DFT results

r²SCAN+rVV10 and r²SCAN predicts that Mg2Al2Se5 (P-3m1, no. 164) has a ν of the strongest IR band of 285 cm-1, a maximum IR mode intensity of 1289 km/mol, a total infrared absorption intensity of 3214 km/mol and a maximum polar-mode LO frequency ω_LO of 480 cm-1.

r²SCAN predicts that Zn2SnSiAs4 (I-4, no. 82) has a ν of the strongest IR band of 376 cm-1, a maximum IR mode intensity of 482 km/mol, a total infrared absorption intensity of 1469 km/mol and a maximum polar-mode LO frequency ω_LO of 384 cm-1.

r²SCAN+rVV10 and r²SCAN gives MgCd3Te4 (Amm2, no. 38) a ν of the strongest IR band of 141 cm-1, a maximum IR mode intensity of 230 km/mol, a total infrared absorption intensity of 1238 km/mol and a maximum polar-mode LO frequency ω_LO of 267 cm-1.

r²SCAN+U and HSE06 predicts that angelellite (Fe4O3(AsO4)2) (P-1) has a ν of the strongest IR band of 533 cm-1, a maximum IR mode intensity of 1593 km/mol, a total infrared absorption intensity of 15274 km/mol and a maximum polar-mode LO frequency ω_LO of 939 cm-1.

r²SCAN+U and HSE06 predicts that CaCrF5 (P21/c) has a ν of the strongest IR band of 562 cm-1, a maximum IR mode intensity of 413 km/mol, a total infrared absorption intensity of 2338 km/mol and a maximum polar-mode LO frequency ω_LO of 694 cm-1.

r²SCAN predicts that silver metaborate (I-42d, no. 122) has a ν of the strongest IR band of 641 cm-1, a maximum IR mode intensity of 1372 km/mol, a total infrared absorption intensity of 4186 km/mol and a maximum polar-mode LO frequency ω_LO of 999 cm-1.

r²SCAN gives Be4TeO7 (F-43m, no. 216) a ν of the strongest IR band of 730 cm-1, a maximum IR mode intensity of 3598 km/mol, a total infrared absorption intensity of 10485 km/mol and a maximum polar-mode LO frequency ω_LO of 1022 cm-1.

r²SCAN+U and HSE06 gives O3-type NaVS2 a ν of the strongest IR band of 263 cm-1, a maximum IR mode intensity of 736 km/mol, a total infrared absorption intensity of 1662 km/mol and a maximum polar-mode LO frequency ω_LO of 381 cm-1.

r²SCAN predicts that barium magnesium pyrophosphate (P2_1/c, no. 14) has a ν of the strongest IR band of 1153 cm-1, a maximum IR mode intensity of 768 km/mol, a total infrared absorption intensity of 6923 km/mol and a maximum polar-mode LO frequency ω_LO of 1226 cm-1.

r²SCAN predicts that In3GaN4 (Cm, no. 8) has a ν of the strongest IR band of 466 cm-1, a maximum IR mode intensity of 2652 km/mol, a total infrared absorption intensity of 7911 km/mol and a maximum polar-mode LO frequency ω_LO of 636 cm-1.

r²SCAN gives FeSi4P4 (P1, no. 1) a ν of the strongest IR band of 321 cm-1, a maximum IR mode intensity of 540 km/mol, a total infrared absorption intensity of 3907 km/mol and a maximum polar-mode LO frequency ω_LO of 531 cm-1.

r²SCAN+rVV10 and r²SCAN predicts that ε-molybdenum trioxide has a ν of the strongest IR band of 534 cm-1, a maximum IR mode intensity of 1801 km/mol, a total infrared absorption intensity of 5653 km/mol and a maximum polar-mode LO frequency ω_LO of 1061 cm-1.

r²SCAN gives LiSrGaN2 (C2/m, no. 12) a ν of the strongest IR band of 341 cm-1, a maximum IR mode intensity of 441 km/mol, a total infrared absorption intensity of 4375 km/mol and a maximum polar-mode LO frequency ω_LO of 737 cm-1.

r²SCAN+U+rVV10 and HSE06 gives FeNF2 (C2/m, no. 12) a ν of the strongest IR band of 295 cm-1, a maximum IR mode intensity of 244 km/mol, a total infrared absorption intensity of 606 km/mol and a maximum polar-mode LO frequency ω_LO of 497 cm-1.

r²SCAN+U and HSE06 predicts that CsMn(CN)3 (Fm-3m, no. 225) has a ν of the strongest IR band of 2034 cm-1, a maximum IR mode intensity of 3848 km/mol, a total infrared absorption intensity of 11848 km/mol and a maximum polar-mode LO frequency ω_LO of 2111 cm-1.

r²SCAN+rVV10 and r²SCAN predicts that SbOF3 (P-1, no. 2) has a ν of the strongest IR band of 829 cm-1, a maximum IR mode intensity of 225 km/mol, a total infrared absorption intensity of 1446 km/mol and a maximum polar-mode LO frequency ω_LO of 881 cm-1.

r²SCAN gives strontium bromate (Cc, no. 9) a ν of the strongest IR band of 773 cm-1, a maximum IR mode intensity of 461 km/mol, a total infrared absorption intensity of 3190 km/mol and a maximum polar-mode LO frequency ω_LO of 874 cm-1.

r²SCAN+U and HSE06 gives Ni2V2O7 (P21/c) a ν of the strongest IR band of 792 cm-1, a maximum IR mode intensity of 1866 km/mol, a total infrared absorption intensity of 8919 km/mol and a maximum polar-mode LO frequency ω_LO of 1000 cm-1.

r²SCAN+rVV10 and r²SCAN predicts that Cs3Zr2I9 (P6_3/mmc, no. 194) has a ν of the strongest IR band of 183 cm-1, a maximum IR mode intensity of 531 km/mol, a total infrared absorption intensity of 1080 km/mol and a maximum polar-mode LO frequency ω_LO of 197 cm-1.

r²SCAN+U and HSE06 gives SrFeF4 (I4/mcm, no. 140) a ν of the strongest IR band of 420 cm-1, a maximum IR mode intensity of 339 km/mol, a total infrared absorption intensity of 1351 km/mol and a maximum polar-mode LO frequency ω_LO of 531 cm-1.

r²SCAN+rVV10 and r²SCAN gives Ba3AlS4Cl (Pnma, no. 62) a ν of the strongest IR band of 494 cm-1, a maximum IR mode intensity of 571 km/mol, a total infrared absorption intensity of 3086 km/mol and a maximum polar-mode LO frequency ω_LO of 524 cm-1.

r²SCAN gives LuBiO4 (P2/c, no. 13) a ν of the strongest IR band of 365 cm-1, a maximum IR mode intensity of 726 km/mol, a total infrared absorption intensity of 4393 km/mol and a maximum polar-mode LO frequency ω_LO of 628 cm-1.

r²SCAN predicts that IrSiTe (P2_1/c, no. 14) has a ν of the strongest IR band of 338 cm-1, a maximum IR mode intensity of 457 km/mol, a total infrared absorption intensity of 1571 km/mol and a maximum polar-mode LO frequency ω_LO of 446 cm-1.

r²SCAN+U and HSE06 predicts that NbVO4 (P21/c) has a ν of the strongest IR band of 172 cm-1, a maximum IR mode intensity of 1363 km/mol, a total infrared absorption intensity of 11152 km/mol and a maximum polar-mode LO frequency ω_LO of 833 cm-1.